With r²SCAN, we obtain for hexagonal Hf3Nb2Ga3Si (hafnium niobium gallium silicide) [P6_3/mcm, hexagonal] a net magnetization of 0.00 μB per atom.
With r²SCAN, we obtain for tetragonal intermetallic HfZrAuZn [P4/nmm, tetragonal] a maximum atomic magnetic moment μ_max of 0.43 Bohr magnetons, a μ_0M_s of 0.00 T, an abs(P(E_F)) of 0.0 % and an energetic preference for ferromagnetism over the lowest-lying alternative ordering of -12.5 meV per magnetic atom.
With PBE, we obtain for tetragonal SrPtSi3 (strontium platinum silicide) [I4mm, tetragonal] a crystallographic density D_x of 6.49 g/cm3, a formation energy ΔE_cp relative to the most competing phases of -62 meV/atom, a crystal binding energy relative to isolated atoms of 4.82 eV atom⁻¹ and a DOS(E_F) of 0.32 per eV per atom.
Calculations on trigonal CsCu3Se2 (cesium copper selenide) [P-3m1, trigonal] with r2SCAN+rVV10 yield an enthalpy of formation of -0.48 eV atom⁻¹.
With r2SCAN+rVV10, we obtain for orthorhombic Tl2Au4Se3 (thallium gold selenide) [Pmmn, orthorhombic] a crystallographic density D_x of 10.58 g/cm3, a formation energy ΔE_cp relative to the most competing phases of -9 meV/atom and a crystal binding energy relative to isolated atoms of 3.36 eV atom⁻¹.
Calculations on H3AsO4 [P1] (no spin) with r2SCAN+rVV10 yield a crystallographic density D_x of 3.25 g/cm3 and a crystal binding energy relative to isolated atoms of 3.83 eV atom⁻¹.
With r²SCAN, we obtain for monoclinic BiUO4 (bismuth uranium oxide) [C2/c, monoclinic] an enthalpy of formation of -2.61 eV atom⁻¹.
With r2SCAN+U, we obtain for triclinic TiVF6 (titanium vanadium fluoride) [P-1, triclinic] an enthalpy of formation of -3.45 eV atom⁻¹.
Calculations on K2TiP2 [Ibam] with DD-r2SCANH yield a DD-r2SCANH minimum direct gap minus fundamental gap of 0.00 eV.
With HSE06, we obtain for Al4HfO8 [C2/m] a volume per atom of 10.7 A^3/atom.
With r²SCAN, we obtain for tetragonal CsRbAl2Ti2O8 [P-4, tetragonal] a volume per atom of 19.2 A^3/atom.
Calculations on orthorhombic IrSbSe [Pca2_1, orthorhombic] with r²SCAN yield a volume per atom of 20.1 A^3/atom.
With r²SCAN, we obtain for Fe4H [I-42m] a net magnetization of 2.03 μB per atom.
With HSE06, we obtain for KSi2BS6 [P1] a calculated minimum vertical gap between the valence and conduction bands of 3.60 eV.
With PBEsol+U+V (U and V by linear response), we obtain for monoclinic CrVCl4 (chromium vanadium chloride) [C2/c, monoclinic] (element: V) a largest atomic magnetic moment from PBEsol+U+V of 3.48 Bohr magnetons.
Calculations on monoclinic Mn2FeO3 (manganese iron oxide) [C2/c, monoclinic] with PBE0 yield an E_g (PBE0) of 3.13 eV.